First-principles data

* PbAl2O4 [No. 8]: DD-RSH-CAM with spin-orbit coupling calculated band gap 5.35 eV
* AcNbO4 (001) surface [No. 88]: r2SCAN meta-GGA surface energy 0.75 J/m2
* beta-NaAlO2 (110) surface: r2SCAN meta-GGA ionization potential 3.97 eV
* Cs2AgI3 [Pnma]: HSE06 hybrid DFT calculated band gap 3.82 eV
* Ga2SiO5 [Pnma], (010) surface: r2SCAN meta-GGA surface energy 0.61 J/m2
* 2H-SiC: the Wannier-Mott model (on r2SCAN's masses and permittivity) (remark: by the Wannier-Mott model) calculated binding energy of the exciton that the optical gap counts 0.06 eV
* Mg5Sc2O8 [No. 71]: r2SCAN meta-GGA density 3.60 g/cm³, energy above competing phases 124 meV/atom, cohesive energy 5.77 eV/atom
* Ca4Mg49Al6 [No. 150]: r2SCAN meta-GGA volume 22.8 Å³/atom
* ScNbFeAl3 [No. 166]: r2SCAN meta-GGA shear modulus 94 GPa, Young's modulus 226 GPa
* LiHg10MoSe4S8 [No. 1]: r2SCAN+rVV10 bulk modulus 46 GPa
* K2Na2Hg3MoS8 [No. 3]: r2SCAN+rVV10 magnetic moment 0.00 μB/atom
* K3TaO4 [No. 62]: r2SCAN meta-GGA formation energy -2.44 eV/atom
* Li6Bi7Te14 (10-11) surface [No. 148]: r2SCAN+rVV10 (remark: perhaps lowered by a distortion) surface energy 0.43 J/m2
* RaCa7W8O32 [No. 1]: r2SCANh calculated band gap 5.58 eV
* D03 TaW3 (110) surface: r2SCAN meta-GGA adsorption energy of H2O by r2SCAN -0.81 eV, adsorption energy of NH3 by r2SCAN -1.16 eV, adsorption energy of H2O less that of NH3 by r2SCAN 0.35 eV
* Li3Ti3Mo4Si4N16 [No. 164]: r2SCAN meta-GGA density 4.89 g/cm³, energy above competing phases 48 meV/atom, cohesive energy 5.69 eV/atom, states at Fermi level 0.16 per eV per atom
* HfNi4Zn [No. 216]: r2SCAN meta-GGA spin polarisation of the current, negative for the minority spin 0.00 %, lowest plasma frequency of any direction 3.52 eV, highest plasma frequency of any direction 3.52 eV, resistivity times mean free path 12.1 10⁻¹⁶ Ω m², resistivity times mean free path, along the best axis 12.1 10⁻¹⁶ Ω m², resistivity times mean free path, along the worst axis 12.1 10⁻¹⁶ Ω m²
* ScAu2Zn [No. 225]: r2SCAN meta-GGA volume 17.4 Å³/atom
* Pd3Zn23 [No. 160]: r2SCAN meta-GGA bulk modulus 107 GPa
* Sr2PtO4 (101) surface [No. 55]: r2SCAN meta-GGA surface energy 1.24 J/m2
* Bi5Nb2O12 [No. 12]: r2SCAN meta-GGA largest atomic moment 0.20 μB, magnetisation 0.00 T, lead of parallel spins over the best other order -13 meV per magnetic atom
* Ag15HgMoO4(AsO4)(SO4)2Te4 [P1]: r2SCAN meta-GGA bulk modulus 40 GPa
* ZrNiSb (112) surface [No. 62], spin-unpolarized: r2SCAN meta-GGA surface energy 1.31 J/m2
* V2RuHg [No. 129]: r2SCAN meta-GGA volume 15.7 Å³/atom
* La2InAsN2 [No. 186]: HSE06 hybrid DFT magnetic moment 0.00 μB/atom
* Hf3TiO6 [No. 35]: r2SCAN meta-GGA formation energy -3.28 eV/atom
* HfH2TeO6 [No. 1]: r2SCAN+D4 magnetic moment 0.00 μB/atom
* BeMnHfO4 [Pnma], (100) surface: r2SCAN+U surface energy 0.65 J/m2
* K2Li2BaNiAs2S2 [No. 51]: r2SCANh formation energy -1.19 eV/atom
* KYMgSeS2 [No. 160]: r2SCAN meta-GGA calculated band gap 2.83 eV
* TlGa25SbAs25 [No. 146]: r2SCANh density 5.47 g/cm³, energy above competing phases 19 meV/atom
* FeCo4Al3 [No. 229]: r2SCAN meta-GGA formation energy -0.43 eV/atom